At the PBEsol on HSE06 geometries level, Mg on Hf's site next to Y on Hf's site in monoclinic HfO2 [P21/c] (charge 0, spin 1/2, about C1 symmetry, nucleus: O with 1 O at 1.32 Å, 1 Hf at 2.29 Å and 1 Mg at 2.30 Å, with the most spin) (remark: the sign means little, as η is near 1) shows a CQ(¹⁷O) of 13.4 MHz.
At the r²SCAN on HSE06 geometries level, Y replacing Zr in baddeleyite (ZrO2) (charge +1, spin 1, about C1 symmetry, nucleus: O with 3 Zr at 2.07 to 2.14 Å, 5.01 Å from the atom with the most spin) (remark: a lower, rearranged state exists) shows a CQ(¹⁷O) of 1.05 MHz and a site spin magnetisation (Voronoi-cell integration) of 0.039 electrons.